gaseous WOCl4(SMe2)⁻, doublet, anion of: tetrachloro(dimethyl sulfide)oxotungsten by ωB97X-D3(BJ) => smallest Cl-W-O angle 99 degrees, largest Cl-W-O angle 102 degrees, smallest Cl-W-S angle 79 degrees, largest Cl-W-S angle 80 degrees, O-W-S angle 179 degrees